Compound	Symmetry	System	Method	Remark	E_vac − E_VBM [eV]
ordered Sb2S0.5Se0.5Te2	#8	2D form, 1 ML	rev-vdW-DF2	doubtful	5.13
AgLiO4S(100) surface	#82	t_film = 7.6 Å	WC	-	6.51
AmF2O2Rb(11-20) surface	#166	t_film = 4.2 Å	r2SCAN	-	4.11
MgS3Zn2(100) surface	#36	t_film = 17.4 Å	r2SCAN	-	6.74